Computed values

crystal; space group; functional; formation energy from the elements [eV atom⁻¹]
ScPd14Te; P4/mmm; DFT (r2SCAN); -0.28
MnRh2Ir; I-4m2; DFT (r2SCAN); -0.23
Ga1 La2 Ni16; R3m; DFT (r2SCAN); -0.17
Sn6 Ti6 Zr1; P6/mmm; DFT (r2SCAN); -0.43
Cr1 Mn2 V1; Fm-3m; DFT (r2SCAN); -0.15
V6C3N; R3; DFT (r2SCAN); -0.72
As4 Fe2 Hf2 Pd2 Zr1; Pm; DFT (r2SCAN); -0.73
Na2 Ni2 S4 Zr1; P-1; DFT (r2SCAN); -1.20